Compound, Symmetry, Method, Remark, Formation energy per atom [eV per atom]
W2S3Te, C2/m, HSE06+D3(BJ), doubtful: it includes the strain energy of another functional's geometry, -0.75
BiInO3, R3c, PBEsol, -, -1.47
AlGaPSb, Pm, r²SCAN, -, -0.36
Ba3Au3Ag2, Cmcm, LDA, doubtful: it includes the strain energy of another functional's geometry, -0.48
Ta2Ga2O2BrCl7, P1, rev-vdW-DF2, -, -1.63
PbCdSn2Te4, Pmmm, PBEsol, -, -0.30
FeCo2Pt5Ni2, P2/m, PBEsol, -, -0.11
Nb4Cu8AlGa3, I4/mmm, PET-OMAD-S (machine-learned potential), -, -0.07